Computed values

amorphous SiO2/HfO2 with an oxide layer of 75% Ag and 25% La by r²SCAN (remark: a learned potential made the glass) → threshold-voltage change (ΔV<sub>TH</sub>) -0.851 V, extra thickness 2.15 Å, formation energy E<sub>f</sub> per cation (crystalline oxide reference) -0.154 eV
In(001)/NbGa<sub>3</sub>(001) stack, lattice match 4 by r2SCAN+rVV10 → W<sub>sep</sub> 1.74 J/m2, closest atomic contact across the interface 2.78 Å, contact potential -0.294 eV